According to GGA-PBE, ordered Sn₀.₅Ge₀.₅O₂ in I-4m2, tetragonal (ε_[001] = +2.4%, uniaxial) has a mean transverse strain ε_trans of -0.816 %.

According to GGA-PBE, CuAlTi2O6 in R3 (-1% uniaxial strain along [1-100]) has a mean transverse strain ε_trans of 0.342 %.